Calculated properties

InNTi$_2$ MAX phase | r2SCAN | ε$_1$ at 633 nm: 2.8 | optical dielectric constant (imaginary part, 633 nm): 22
InYZn (Imm2, #44) | r2SCAN | ε$_1$ at 633 nm: 0.36 | optical dielectric constant (imaginary part, 633 nm): 17
Ni$_2$TaZr$_3$ (Fmm2, #42) | r2SCAN | ε$_1$ at 633 nm: -9.3 | optical dielectric constant (imaginary part, 633 nm): 25
La2Pt3AlSn4 (P-4m2) | r2SCAN | ε$_1$ at 633 nm: 3.7 | optical dielectric constant (imaginary part, 633 nm): 19
Ni$_2$SnY (Pmma, #51) | r2SCAN | ε$_1$ at 633 nm: -3.7 | optical dielectric constant (imaginary part, 633 nm): 18
Nb3InB2 (P63/mmc) | r2SCAN | ε$_1$ at 633 nm: 6.1 | optical dielectric constant (imaginary part, 633 nm): 18
La2Pd6Si3 (P-62m) | r2SCAN | ε$_1$ at 633 nm: -0.55 | optical dielectric constant (imaginary part, 633 nm): 18
InMg$_2$Rh (P4/mmm, #123) | r2SCAN | ε$_1$ at 633 nm: -14 | optical dielectric constant (imaginary part, 633 nm): 17
MgZn2Ga8 (C2/m) | r2SCAN | ε$_1$ at 633 nm: -48 | optical dielectric constant (imaginary part, 633 nm): 26
Mo$_5$NbW$_4$ (P4/mmm, #123) | r2SCAN | ε$_1$ at 633 nm: -1.2 | optical dielectric constant (imaginary part, 633 nm): 25
BaPt3GeSb (Cmcm) | r2SCAN | ε$_1$ at 633 nm: 5.7 | optical dielectric constant (imaginary part, 633 nm): 20
NbIr2Pt (P4/mmm) | r2SCAN | ε$_1$ at 633 nm: 18 | optical dielectric constant (imaginary part, 633 nm): 43
Ru5Zn2B4 (Pbam) | r2SCAN | ε$_1$ at 633 nm: 9.6 | optical dielectric constant (imaginary part, 633 nm): 23
Cu$_4$GeMg (F$\bar{4}$3m, #216) | r2SCAN | ε$_1$ at 633 nm: -17 | optical dielectric constant (imaginary part, 633 nm): 21
Ag$_3$FeO$_4$ (I$\bar{4}$2m, #121) | r2SCAN+U | ε$_1$ at 633 nm: 1.1 | optical dielectric constant (imaginary part, 633 nm): 0.86
B$_2$CNi$_2$Sc (I4/mmm, #139) | r2SCAN | ε$_1$ at 633 nm: 1.4 | optical dielectric constant (imaginary part, 633 nm): 18
CuLaRh (P$\bar{6}$m2, #187) | r2SCAN | ε$_1$ at 633 nm: 3.3 | optical dielectric constant (imaginary part, 633 nm): 27
MoW$_2$ (C2/m, #12) | r2SCAN | ε$_1$ at 633 nm: 5.2 | optical dielectric constant (imaginary part, 633 nm): 29
ScPd2Zn2 (C2/m) | r2SCAN | ε$_1$ at 633 nm: -5.5 | optical dielectric constant (imaginary part, 633 nm): 16
Al$_6$Au$_3$Co (P3m1, #156) | r2SCAN | ε$_1$ at 633 nm: 8.1 | optical dielectric constant (imaginary part, 633 nm): 24
Sr3Cu2Al7 (R-3m) | r2SCAN | ε$_1$ at 633 nm: -6.9 | optical dielectric constant (imaginary part, 633 nm): 21
AmLaO$_4$ (R$\bar{3}$m, #166) | r2SCAN | ε$_1$ at 633 nm: 4.8 | optical dielectric constant (imaginary part, 633 nm): 4.4
Ga$_3$Sr$_2$Zn (Cm, #8) | r2SCAN | ε$_1$ at 633 nm: 8.1 | optical dielectric constant (imaginary part, 633 nm): 24
NiSi$_3$Sr$_2$ (Fmmm, #69) | r2SCAN | ε$_1$ at 633 nm: 2.4 | optical dielectric constant (imaginary part, 633 nm): 9.4